Computed values

When SrAg₂GeS₄ in I222 is calculated with r2SCAN, the elastic tensor component C11 is 110 GPa, the elastic tensor component C12 is 46.0 GPa, the elastic tensor component C13 is 38.0 GPa, the elastic tensor component C22 is 57.6 GPa, the elastic tensor component C23 is 32.2 GPa and the elastic tensor component C33 is 58.3 GPa.
When Cd₅OS₄ in I4̄m2 is calculated with r2SCAN, the elastic tensor component C11 is 101 GPa, the elastic tensor component C12 is 48.7 GPa, the elastic tensor component C13 is 61.2 GPa, the elastic tensor component C33 is 69.0 GPa, the elastic tensor component C44 is 22.8 GPa and the elastic tensor component C66 is 12.1 GPa.